formula  space group  theory  r²SCANh bandgap E_g [eV]  ΔE_g (smallest vertical gap minus band gap, r²SCANh) [eV]
monoclinic MnTiBr5  C2/m  r²SCANh  2.20  0.03